{"compound": "Be2MnCo", "space_group": "Fm-3m", "system": "neutral Mn-on-Be antisite, 32-atom cell, from the pure elements", "method": "MACE-MPA-0 (machine-learned potential)", "formation energy [eV]": 0.64}
{"compound": "Se2Te", "space_group": "#96", "system": "neutral Te-on-Se antisite defect, 24-atom cell, Se-rich", "method": "PBE", "formation energy [eV]": -0.13}
{"compound": "Au5Sr", "space_group": "#191", "system": "neutral Sr vacancy defect, 54-atom cell, Au-rich", "method": "LDA", "remark": "doubtful: it includes the strain energy of another functional's geometry", "formation energy [eV]": 2.45}
{"compound": "ordered W0.25Mo0.75S1.5Se0.5", "space_group": "#156", "system": "neutral S-on-Se antisite defect (next to 3 Mo), 36-atom cell, from the pure elements", "method": "PBE+D3(BJ)", "formation energy [eV]": -0.55}
{"compound": "ordered Sn0.25Ge0.25Si0.5O2", "space_group": "#35", "system": "neutral O vacancy defect (next to 1 Ge, 1 Si and 1 Sn), 24-atom cell, from the pure elements", "method": "PBEsol", "formation energy [eV]": 4.52}
{"compound": "cubic palladium diselenide", "system": "neutral Se-on-Pd antisite defect, 24-atom cell, Pd-rich", "method": "SevenNet-0 (machine-learned potential)", "formation energy [eV]": 1.81}
{"compound": "ordered In0.5Al0.5As0.75P0.25", "space_group": "#42", "system": "neutral P vacancy defect, 40-atom cell, from the pure elements", "method": "PET-OMAD-S (machine-learned potential)", "formation energy [eV]": 2.65}
{"compound": "C4Nb3Zr", "space_group": "#166", "system": "neutral B in an interstitial position, 32-atom cell, from the pure elements", "method": "optB88-vdW", "remark": "doubtful: it includes the strain energy of another functional's geometry", "formation energy [eV]": 3.42}
{"compound": "HfTiC2", "space_group": "R-3m", "system": "neutral C vacancy, 28-atom cell, from the pure elements", "method": "PBE", "formation energy [eV]": 0.90}
{"compound": "NbO6Pb2Ti", "space_group": "#123", "system": "neutral H in an interstitial position, 30-atom cell, from the pure elements", "method": "PBE", "remark": "doubtful: it includes the strain energy of another functional's geometry", "formation energy [eV]": 1.38}
{"compound": "CGeSi2", "space_group": "#160", "system": "neutral C-on-Ge antisite defect, under +0.5% of biaxial strain in the (0001) plane (on the ordered crystal's own axes), 28-atom cell, from the pure elements", "method": "PBE", "formation energy [eV]": -0.85}
{"compound": "AlLaRu", "space_group": "#74", "system": "neutral Ru vacancy defect, under +2.25% of biaxial strain in the (001) plane (on the ordered crystal's own axes), 24-atom cell, from the pure elements", "method": "MS2", "remark": "doubtful: it includes the strain energy of another functional's geometry", "formation energy [eV]": 0.95}
{"compound": "ordered Cd0.5Zn0.5Te", "space_group": "#115", "system": "neutral O in an interstitial position, 32-atom cell, from the pure elements", "method": "SevenNet-0 (machine-learned potential)", "formation energy [eV]": -0.34}
{"compound": "ordered W0.5Mo0.5SiC2", "space_group": "#156", "system": "neutral C vacancy defect (next to 3 Mo and 1 Si), 32-atom cell, from the pure elements", "method": "PBEsol", "formation energy [eV]": 0.73}
{"compound": "W3MoGeSi7", "space_group": "I4mm", "system": "neutral Ge-on-W antisite (next to 2 Ge and 8 Si), 24-atom cell, from the pure elements", "method": "PET-MAD-S 1.6 (machine-learned potential)", "formation energy [eV]": 4.82}
{"compound": "Ge3Si3N8", "space_group": "Imm2", "system": "neutral N vacancy (site 4 of 4), 28-atom cell, from the pure elements", "method": "PBE", "formation energy [eV]": 3.88}